Computed values

## Cu3NbS4 (I-42m), on the lattice of Cu3NbSe4
r2SCAN results
average distance from each atom to its closest neighbor: 2.389 Å
avg. NN distance at the S site (4 neighbors): 2.420 Å

## Al3Rh2 (P-3m1, #164)
PBEsol results
ΔE_f: -0.82 eV/atom

## C13H10P4O5 (C2, #5)
PBE0 results
computed band-gap energy: 3.74 eV

## B5PAs3Sb (R3m, #160), +1% biaxial strain in the (10-10) plane
r2SCAN results
computed minimum vertical band gap: 1.597 eV

## Ga2AlAs2Bi (P3m1, #156)
GAM results
remark: without LO-TO splitting
top zone-centre optical mode: 328 1/cm

## ZrHfMg2N4 (P2/m, #10)
HISS+SOC results
computed band-gap energy: 2.64 eV

## Sn2InAuNi8 (P3m1, #156)
PBEsol results
ΔE_f: -0.07 eV/atom

## In4SiS3 (Cmmm, #65)
LDA results
electronic density of states near the Fermi level (within about 0.4 eV): 0.299 states/eV per atom